First-principles data

At the LAK level, Ag3LaGa2O6 in C2/m (uniaxial strain ∥ [100]: -1%) shows a computed bandgap of 1.63 eV.

At the DFT-HSE06 level, VWMoPd in P4mm (P4mm ordering, 29% unlike pairs) shows a computed bandgap of 0.00 eV.

At the evGW@r2SCAN level, tetragonal CaTiO3 (uniaxial strain ∥ [100]: +0.8%) shows a computed bandgap of 4.94 eV. In experiments on unstrained CaTiO3 (Pnma), the band gap is 3.6 eV (approximate).

According to DFT-HSE06, NiCu5 in Cmmm (at 2.5 GPa) has a computed bandgap of 0.00 eV.

At the DFT-r2SCAN level, Zr8Co2N in C2/m (uniaxial strain ∥ [010]: +2.4%) shows a computed bandgap of 0.00 eV.

At the HSE06+D3 level, CO2-I (at 6 GPa) shows a computed bandgap of 9.08 eV.

At the LAK level, W2C in P-31m shows a computed bandgap of 0.00 eV. Experimentally, W2C (hexagonal) has a band gap of 0 eV (a metal, no gap).

At the DFT-r2SCAN level, ScZr2Rh4Zn in R-3m (+3% biaxial strain in the (11-20) plane) shows a computed bandgap of 0.00 eV.

According to DFT-r2SCAN, paramontroseite VO2 (uniaxial strain ∥ [001]: -2%) has a computed bandgap of 0.00 eV. Experiment gives unstrained VO2 (monoclinic M1, P21/c) an optical gap of 0.6 eV (insulating phase).

At the DFT-PBEsol level, ScTiMn4 in F-43m (collinear uudd ordering) shows a computed bandgap of 0.00 eV.

According to DFT-HSE06, LaNi2TaO6 in R3 has a computed bandgap of 4.66 eV.

At the rev-vdW-DF2 level, LiCd2GaS4 in I-4 (+4.5% biaxial strain in the (001) plane) shows a computed bandgap of 1.50 eV.

According to DFT-HSE06, ordered Sn2Se2.5S0.5 in C2/m has a computed bandgap of 0.00 eV.

According to HISS+SOC, Sr2Lu2O5 in P4/mmm has a computed bandgap of 4.52 eV.

At the TPSS level, Ge2SiN4 in I-42d (uniaxial strain ∥ [001]: -1%) shows a computed bandgap of 2.84 eV.

At the DFT-PBEsol level, CoNi8 in I4/mmm shows a computed bandgap of 0.00 eV.

According to DFT-HSE06, Hf3Sn2 in P4/mbm has a computed bandgap of 0.00 eV.

At the r2SCAN0 level, ordered Sc0.25Al0.75N in P-43m shows a computed bandgap of 5.55 eV.

According to DFT-HSE06, Ga4SnSb2Te in Cm has a computed bandgap of 0.00 eV.

At the TASK level, SiO2 in P21/c shows a computed bandgap of 8.60 eV. As measured, SiO2 (amorphous) has a band gap of 8.9 eV (approximate).

According to DFT (LDA), K2SBr3Cl3 in Fmm2 has a computed bandgap of 1.23 eV.

At the HISS level, CaIn2Sb in P4/mmm (at 1.5 GPa) shows a computed bandgap of 0.00 eV.

At the DFT-HSE06 level, AgHg2InSe4 in C2 shows a computed bandgap of 0.38 eV.

At the r2SCAN+D3(BJ) level, BiSe2 in C2/m (+1.5% biaxial strain in the (001) plane, other dimensions held) shows a computed bandgap of 0.95 eV.

According to r2SCAN+rVV10, CdMoF6 in R-3 has a computed bandgap of 0.54 eV.

According to sX-LDA, In3GaO in Pm-3m (at the lattice parameters of Y3GaO) has a computed bandgap of 0.00 eV.

According to DFT-HSE06, TlCaSbCl6 in P312 (at the lattice parameters of CsCaSbCl6) has a computed bandgap of 4.07 eV.

At the DFT-r2SCAN level, ZnGaAlS4 in I-4 (at 1 GPa) shows a computed bandgap of 3.59 eV.

At the LDA (VWN) level, CoNiGe2Si2 in R3m (biaxially strained by +3% in the (0001) plane) shows a computed bandgap of 0.00 eV.

According to DFT-HSE06, SnPb4Se5 in R-3m has a computed bandgap of 0.52 eV.

According to HSE06+D3(BJ), Sb in Imma has a computed bandgap of 0.00 eV. When Sb (amorphous) is measured, the band gap is 0.1 eV.

According to DFT-HSE06, Sr3Cu2Zn2Sb4 in P-3m1 has a computed bandgap of 0.00 eV.